Calculated properties

Calculations on ilmenite-type manganese metagermanate (R-3) (double counting: following, bands: pbesol, kelvin: 600) with PBEsol+DMFT at 600 K with no U on the anions yield a magnetic ions' share of the states at the poorer edge of the gap by DMFT, taken as 0 if there is no gap or a wide band sets it of 0.00 %.
With the RPA on a second structure type (on r2SCAN's orbitals), we obtain for cubic NiYSb (F-43m) a relative energy of the ZrBeSi-type form by the RPA of 95 meV per atom and an absolute RPA energy difference from the ZrBeSi-type form of 95 meV per atom.
Calculations on monoclinic Rh6FeB3 (100) (Cm) with r2SCAN yield a surface energy of 2.07 J/m².
Calculations on trigonal Ge3Te2S (P-3m1) with r2SCAN+rVV10 yield a shear modulus of 47 GPa and a Young's modulus of 112 GPa.